When Ga4NAs3 (Pmm2) is calculated with PET-OMat-S (machine-learned potential) (remark: without LO-TO splitting), the highest zone-center phonon frequency is 510 cm-1.
We ran PET-OMat-S (machine-learned potential) on HgBa2P2 (#139) (remark: without LO-TO splitting) and found that its highest zone-center phonon frequency is 322 cm-1.
When Hg2Cd3S4Te (#44) (ε_biax = +3% in the (100) plane, all other strains zero) is calculated with PBEsol (remark: without LO-TO splitting), the highest zone-center phonon frequency is 249 cm-1.
When GeSnSSe (#166) is calculated with PET-MAD-S 1.6 (machine-learned potential) (remark: without LO-TO splitting), the highest zone-center phonon frequency is 227 cm-1.
When InScS2 (#166) is calculated with PBEsol (remark: without LO-TO splitting), the highest zone-center phonon frequency is 316 cm-1.
We ran r2SCAN on Al3Rh2Mo (#123) (remark: without LO-TO splitting) and found that its highest zone-center phonon frequency is 406 cm-1.
When Zn2Mg2S3Se (#160) is calculated with r2SCAN (remark: without LO-TO splitting), the highest zone-center phonon frequency is 387 cm-1.
We ran SevenNet-l3i5 (machine-learned potential) on Li5TlO4 (P2/m) (remark: without LO-TO splitting) and found that its highest zone-center phonon frequency is 555 cm-1.
We ran PBEsol on CdRb2GeSe4 (#121) (remark: without LO-TO splitting) and found that its highest zone-center phonon frequency is 267 cm-1.
When Al2Ga2InP5 (#160) is calculated with PET-OMat-S (machine-learned potential) (remark: without LO-TO splitting), the highest zone-center phonon frequency is 444 cm-1.
We ran r2SCAN on MgB2GeO6 (#148) (biaxially strained by +4.5% in the (11-20) plane) (remark: without LO-TO splitting) and found that its highest zone-center phonon frequency is 1235 cm-1.
When Sc6Cr2InS3 (C2/m) is calculated with r2SCAN (remark: not the ground state; without LO-TO splitting), the highest zone-center phonon frequency is 355 cm-1.